Simulation summary

formula, symmetry, functional, density [g/cc], ⟨dNN⟩ [Å], cell length a [Å], avg. NN distance at the La site (6 neighbors) [Å]
Ba2LaAuO6, "Fm-3m, cubic", r²SCAN, 7.375, 2.235, 8.601, 2.307